Calculated properties

At the DFT-PBEsol level, Ru2Rh (No. 164) shows a bulk modulus of 324 GPa.
According to DFT-PBEsol, face-centered cubic gold (biaxially strained by +1.5% in the (110) plane) has an electron-phonon coupling constant λ of 0.176 and an electrons' mean free path at 300 K of 33.99 nm. When unstrained Au (Fm-3m) is measured, the electron–phonon coupling constant is 0.13 (femtosecond pump-probe reflectivity).